1. single Si atom on freestanding pristine 1L h-BN: HSE06-D3(BJ) on r²SCAN+rVV10 geometries (remark: r2SCAN+rVV10 missed the one such barrier measured; bonds of the sheet break open; partly strain, at r2SCAN+rVV10's lattice constant) energy of the membrane-crossing transition state relative to the separated atom and sheet 4.94 eV
2. γ-InSe (R3m) with Sn on 6.25% of the In sites (1.1×10²¹ cm⁻³), bulk layered crystal, periodic array of neutral dopants, site beside 3 Se and 1 In (in its layer's upper half, along z), at the undoped r2SCAN+rVV10 lattice, site symmetry 3m, no spin-orbit coupling: LAK on r²SCAN+rVV10 geometries (remark: not checked against measurements; another form is close in energy, and other methods may prefer it; its carriers are neither clearly free nor bound) magnetic moment per impurity atom 0.60 μ_B, local magnetic moment of Sn 0.08 μ_B, spin moment on the atoms adjacent to Sn 0.26 μ_B
3. gaseous ZrF4(C2H4), name: (ethylene)tetrafluorozirconium: CCSD(T)//ωB97X-D3(BJ) (remark: not checked against measurements) ionization energy without geometry relaxation 11.86 eV, ionization energy (adiabatic, cation in loosely held pieces) 10.33 eV, electron affinity (adiabatic) 1.13 eV, negative-ion vertical detachment energy 2.54 eV
4. clean InP(110) surface after uptake of 16.3 O atoms/nm², 1.47 nm² supercell: r²SCAN+rVV10 (remark: a rebuilt layer, which a real surface needn't reach; this method missed its lab check on level shifts) change in vacuum level on surface modification, aligned to the potential in the slab interior 1.20 eV
5. hydroxylated anatase TiO2(001), with 4.7 terminal OH per nm², band of the O-H stretch of OH bonded to Ti (one mode per cell), 1.3 nm² cell: PBEsol (remark: such values missed their lab check in r2SCAN+rVV10; the real surface's full reconstruction is left out) harm. freq. 3707 cm^-1
6. α-aluminium oxide, Ga$_\text{Al}$–Y$_\text{Al}$ pair, defect charge +1, electron spin 1/2, point symmetry ~C1: PBEsol on HSE06 geometries spin population summed over all Al atoms -0.01 electrons, spin population summed over all Ga atoms 0.00 electrons, spin population summed over all O atoms 1.00 electrons, spin population summed over all Y atoms 0.01 electrons
7. ordered Hf$_{0.5}$Zr$_{0.5}$O$_{2}$ in Pc, W$_\text{Hf}$–Y$_\text{Hf}$ pair, polar orthorhombic phase, Hf and Zr in alternate (001) planes, charge 0, spin 1/2, about C1 symmetry, nucleus: W with 7 O at 1.89 to 2.25 Å, part of the defect and with the most spin: DD-PBE0 on HSE06 geometries (remark: transition-metal guests' couplings missed their lab check; the orbital term is left out, and may be large; the isotropic part lacks core polarization) axial hyperfine parameter b for ¹⁸³W (with A∥ = a + 2b) -32.9 MHz
8. reaction MoO$_{2}$Cl$_{2}$(a) + H(a) → MoO$_{2}$Cl(a) + HCl(a) on Si-terminated (112) tetragonal MoSi$_{2}$ precovered to 7.3 H per nm², supercell area of 1.24 nm²: optB88-vdW//rev-vdW-DF2 (remark: the same calculation in rev-vdW-DF2 missed its lab check on clean surfaces' barriers; the surface itself rearranges; the layer rearranges into a higher form than its reference, and a lower one may exist; an adsorbed state may be short-lived; it may split as it lands; the barrier may be far too high, as the path may not begin at the reactant's lowest pose) E$_{TS}$ − E$_{IS}$, with the reactants adsorbed separately as the initial state 2.88 eV
9. the reaction Al(acac)(CH3)2* → Al(acac)(CH3)* + CH3* on Ni(111), acac: acetylacetonate: harmonic transition-state theory on RPBE//rev-vdW-DF2 (remark: a pose with a barely broken bond is lower; DFT didn't follow the whole path; the reactant is unbound in this method, so this means little) lg(k$_{fwd}$/s⁻¹) at 200 °C 9.1, lg(k$_{fwd}$/s⁻¹) at 300 °C 9.6, lg(k$_{fwd}$/s⁻¹) at 400 °C 10.0
10. TiSi (titanium monosilicide) in Pnma, Cr$_\text{i}$ migration, setting with b shortest and a longest: r2SCAN (remark: not checked against measurements) diffusion barrier along [010] 0.85 eV, migration barrier in all three dimensions 1.28 eV, dissolution energy of Cr at the rate-limiting saddle point (reference: bulk chromium) 5.15 eV
11. amorphous Si3N4 with 4.3 NH2 and 4.3 NH per nm², band of the antisymmetric N-C stretch of CH3 bonded to N (mixed with the rock of CH3 bonded to N; the higher in wavenumber of 2 such; 3 modes per cell) at the reacting site after the step N-H* + Hf(NMe2)4 → N-Hf(NMe2)3* + HNMe2, 1.2 nm² cell: r²SCAN+rVV10 (remark: such values missed their lab check in r2SCAN+rVV10; one small patch, and a learned potential made the glass; the product may have lower forms) intensity-weighted band centre (harmonic) 1158 cm^-1
12. Si$_{2}$Cl$_{6}$* on acac-precovered CoSi(100) (mixed Co–Si termination, 2.6 acac ligands/nm²), 1.56 nm² cell, acac: acetylacetonate: rev-vdW-DF2 (remark: a rough estimate, and no saddle) penetration barrier through the adlayer, relative to the gas-phase molecule 1.61 eV
13. GeTe (germanium monotelluride) in R3m, polar rhombohedral structure, in hydrostatic tension: r2SCAN minimum phonon frequency over q-points commensurate with a small supercell at an average linear strain of 3.5% (excluding acoustic modes at Γ, imaginary given as negative) 1.10 THz
14. amorphous mixed oxide of indium, gallium and zinc in the atomic proportions 3:1:1, O atom (neighbours Ga at 1.89 Å (which has 5 O), Zn at 2.00 Å (4 O), In at 2.09 Å (6 O)), defect-free, melt-quenched sample 6, broadened by 1 eV, energy scale aligned to the experimental peak of ZnO: LAK with a full core hole on r²SCAN geometries (remark: not checked against measurements; a learned potential made the glass) O K-edge XAS peak cross-section (1st of 3 peaks) 0.89 Mb, absolute height of the 2nd of 3 peaks in the oxygen K-edge absorption spectrum 0.81 Mb, photoabsorption cross-section σ at the 3rd of 3 O K-edge peaks 0.39 Mb
15. wurtzite polymorph of AlN with P substituting for 4.17 of every 100 anions, stress: 0, cell: Al$_{48}$P$_{2}$N$_{46}$, polarization switching: homogeneous, path: via layered hexagonal: r²SCAN+rVV10 mean anion displacement relative to the cations 1.182 angstrom, effective anion charge averaged over the switching path -2.95 e
16. OH-terminated amorphous SiO$_{2}$ (4.1 OH nm⁻²), reaction O-H* + O-Pd(hfac)* → (O)2Pd* + Hhfac (later ligand exchange; following O-H* + Pd(hfac)2 → O-Pd(hfac)* + Hhfac; the grafted Pd is bonded to one O and one OH of the surface), cell area 1.45 nm²: r²SCAN+rVV10 (remark: not checked against measurements; may be largely strain; one patch of a glass that a learned potential made) ΔE$_{rxn}$ (to separated products) 3.50 eV, reaction energy with the products still adsorbed 1.22 eV, energy required to desorb the gaseous product 2.28 eV
17. ZrSiO4 in I41/amd, W on Zr's site: DD-RSH-CAM (remark: spin-orbit coupling matters here, and is left out; less sure for a partly filled d or f shell) E(+/2+) - E$_{VBM}$ 3.21 eV, E$_{CBM}$ - E(+/2+) 4.79 eV, E(0/+) - E$_{VBM}$ 4.66 eV, E$_{CBM}$ - E(0/+) 3.34 eV
18. aqueous reaction HF + C2H8O2Si2 (SMILES O[Si]1(O)C[SiH2]C1) → SiF(OH)2(CH2SiH2CH3), 1 M undissociated species in pure water, implicit solvent only: ωB97M-V/C-PCM//B3LYP-D4 (remark: checked against only a few measurements) free energy of reaction ΔG$_{r}$ (T = 25 °C) -191.4 kJ mol⁻¹
19. zinc-blende AlAs in F-43m, O on As's site next to interstitial H, charge +2, Cs symmetry, local vibrational mode: the 3rd highest of 7, a bend or wag of H across its bond to O: r2SCAN harm. freq. 573 cm^-1, harmonic mode frequency ω (64-site supercell, Brillouin zone sampled at one point) 565 cm^-1, ¹⁸O-labelled mode wavenumber in the harmonic approximation (label replacing the ¹⁶O of the defect) 568 cm^-1
20. amorphous HfO2 between TiN(001) electrodes, O atom (bonded to 2 Hf at 1.92 to 2.01 Å with an angle of 130°; 2.6 Å from the defect's centre; 4.2 Å into the amorphous HfO2 from the electrode's outer plane) at F on O's site (2.0 Å into the amorphous HfO2 from the electrode's outer plane) in a stack: LAK ΔSCF on r²SCAN geometries (remark: atoms' shifts narrowly missed their lab check; one small model of the interface; the stack has a lower, rebuilt form; the oxide's binding energies are probably too high) O 1s CEBE (zero at E$_{F}$, scale calibrated to one measured line) 531.01 eV
21. Ta (tantalum metal) in P4$_{2}$/mnm, B$_\text{i}$ migration, rate-limiting transition state for 3D diffusion, B adjacent to 5 Ta: r2SCAN net Bader charge of boron -1.46 e, B Bader volume 11.8 Å3
22. amorphous-phase CaMgSi$_{2}$O$_{6}$, reaction Ca-O + H2 → Ca-H + H-O of one molecule with one Ca-O bond, at one 2.24 Å bond picked for a low transition state, with the attacked Ca bonded to 5 O, and the leaving O to 1 Si, 1 Mg and 1 Ca at angles of 99° and 107° to the bond: PBE0-D3(BJ) on r²SCAN+rVV10 geometries (remark: the same calculation in r2SCAN+rVV10 missed its lab check on reaction energies; a learned potential made the glass; other bonds change too; the search is unsure in glasses with a metal; the attacked bond doesn't fully break) reaction energy relative to the gas-phase molecule and the pristine glass (negative = exothermic) 0.66 eV
23. the aqueous cleavage of the Si-O bond of SiF3-OSiH3 (a cluster model of SiO2) by HF2⁻, 2 further explicit waters, etchant at 1 mol/L, associative path: ωB97M-V/SMD//B3LYP-D4 (remark: this method missed its lab check) TS4 Gibbs energy ΔG referenced to the separate reactants at 25 °C (Si–O bond rupture) -26.0 kJ mol⁻¹, ΔG(separated reactants → product complex) at 25 °C -46.8 kJ mol⁻¹
24. AlN(10$\bar{1}$0) terminated by one OH per top Al and one H per top N, after OH→Br substitution of 2.2 per nm², 0.93 nm² supercell: r²SCAN+rVV10 (remark: from a provisional projection; the starting surface has a lower form) mean ICOHP of the intact Al–N back bonds before modification, for surface Al bonded to 1 Br of the added atoms -5.43 eV, mean ICOHP per intact Al–N back bond in the modified surface, surface Al carrying 1 added Br -5.44 eV
25. amorphous mixed oxide of indium, gallium and zinc in the atomic proportions 3:2:1, O atom (bonded to 1 In and 2 Ga at 1.85 to 2.07 Å), defect-free, melt-quenched sample 5: r²SCAN with semicore states (remark: such values missed their lab check; a learned potential made the glass) ¹⁷O NMR quadrupolar coupling parameter C_Q 5.27 MHz
26. interstitial O near the a-HfO$_{2}$/a-InGa$_{3}$Zn$_{2}$O$_{8}$ interface, 0.7 Å inside a-HfO$_{2}$ from interface 1, coordinated by 2 O (q = +2) or by 2 Hf and 2 Zn (q = -2): HSE06 (remark: one site in one model) net spin moment of the cell at charge +1 1 μ_B, closest-neighbor bond length of the O atom, to another O, charge state +1 1.309 angstrom, atomic charge of O in the intrinsic atomic orbital basis, charge state +1 -0.22 e, max. Hirshfeld spin per atom (O, q = +1) 0.62 μ_B
27. bare GaAs (110) substrate, Cl atom (bonded to Ga of the surface) of reacted Si2Cl6 (split into Cl5Si2 (on As) and Cl (on Ga)), coverage 0.74 × 10¹⁴ cm⁻²: PBEsol ΔSCF on r²SCAN+rVV10 geometries (remark: its lab check passed, but had no case like this; other products may be lower) BE(Cl 2p3/2) relative to E$_{vac}$ of the surface prior to adsorption (single-line experimental calibration) 202.93 eV
28. third transition state in the aqueous cleavage of the Si-C bond of SiF3-C6H5 (a cluster model of a low-k film, as made or after a plasma) by OH⁻, 3 further explicit waters, etchant at 1 mol/L, associative path; at this point: Si-C breaks and H transfer: B3LYP-D4/C-PCM r(Si–C_leaving) 2.219 angstrom, magnitude of the imaginary frequency ν‡ 1354 cm^-1
29. Y,Mo-codoped polar orthorhombic HfO$_{2}$ (Pca2₁) with 6.25% Y and 3.12% Mo on the cation sites, cell relaxed to zero stress, single Hf$_{29}$Y$_{2}$MoO$_{64}$ SQS, all units switched together via the tetragonal structure: r2SCAN (remark: the same calculation in r2SCAN+rVV10 missed its lab check; real films switch at far lower fields) E$_{c}$,int from the path's maximum slope, forward direction 15.9 MV/cm, ideal coercive field from the steepest point of the switching energy profile, backward 12.4 MV/cm
30. a-InGaZnO$_{4}$ at a low density of 5.53 g/cm³, O atom (bonded to 2 In and 1 Zn; 3.91 Å from the defect) at interstitial H (charge +1; as a hydroxyl; nearest metals In at 2.5 Å, In at 2.6 Å, Ga at 2.9 Å, In at 3.2 Å and In at 3.5 Å): LAK on r²SCAN geometries (remark: such values missed their lab check; a learned potential made the glass; the sign means little, as η is near 1) ¹⁷O NMR quadrupolar coupling parameter C_Q -2.50 MHz
31. GaF3(01-12) at its fivefold site, reaction Ga(CF3COO)2* + F* → Ga vacancy + GaF(CF3COO)2(g) at a top Ga atom (originally bonded to 5 F), 2.01 nm² cell: r²SCAN+rVV10 (remark: not checked against measurements; a state may be metastable) E$_{des}$ of the etch product 5.58 eV
32. GaN(10$\bar{1}$0) with one F on each top Ga and one H on each top N, after 2.0 N per nm² are each replaced by 3 F, removal of one surface atom as GaF3(g), 0.99 nm² supercell: r²SCAN+rVV10 (remark: not checked against measurements; a rebuilt layer, which a real surface needn't reach; an upper bound) energy required for removal at the least strongly held site found, any ligands being taken from the surface 2.20 eV